| Compound | System | Theory | Remark | Molecular adsorption energy (negative if bound) [eV] |
|---|---|---|---|---|
| a-SiO$_2$ with a surface OH coverage of 4.1 per nm² | (cyclopentadienyl)indium adsorbed, in-plane cell area 1.45 nm² | ωB97M-V//r2SCAN+rVV10 | not checked against measurements; one patch of a glass that a learned potential made; the reference surface relaxed to a lower form; the slab has a lower form | -0.89 |